Within r²SCAN, the sulfur impurity at the asymmetric Σ9 CSL boundary on (111)/(-1-15), tilted about [1-10], in fcc Cu (replacing copper 0.3 Å from the grain-boundary plane, one solute atom for every 1.00 nm²) (remark: this method missed its lab check) is found to have a segregation energy relative to a substitutional site in bulk Cu (negative = favorable segregation) of -0.65 eV.